Sn4C2O12P2 (P2_1/c, monoclinic); r2SCAN meta-GGA; number of electrons in occupied 5s states per Sn atom: 1.7; centroid of the occupied Sn 5s PDOS (E_VBM = 0): -3.70 eV; number of electrons in occupied 5p states per Sn atom: 1.1; centroid of the occupied Sn 5p PDOS (E_VBM = 0): -3.61 eV; number of electrons in occupied 2p states per C atom: 1.5; centroid of the occupied C 2p PDOS (E_VBM = 0): -6.75 eV
Zn6Au3Sr2 (P-62m, hexagonal); r2SCAN meta-GGA; calculated energy band gap: 0.00 eV
indium monotelluride (InTe) (P6_3/mmc, hexagonal); r2SCAN+rVV10; number of electrons in occupied 5s states per In atom: 1.2; centroid of the occupied In 5s PDOS (E_VBM = 0): -5.93 eV; number of electrons in occupied 5p states per In atom: 1.8; number of electrons in occupied 5s states per Te atom: 1.7; centroid of the occupied Te 5s PDOS (E_VBM = 0): -11.27 eV; number of electrons in occupied 5p states per Te atom: 4.3
BaZnIn2Al (I-4m2); r2SCAN meta-GGA; plasma energy ħω_p: 4.47 eV; square root of the mean-square Fermi velocity: 7.56 ×10⁵ m/s; ρλ: 19.6 ×10⁻¹⁶ Ω m²; lowest Drude plasma frequency: 3.67 eV; largest principal plasma frequency: 4.81 eV; best-axis ρλ: 17.5 ×10⁻¹⁶ Ω m²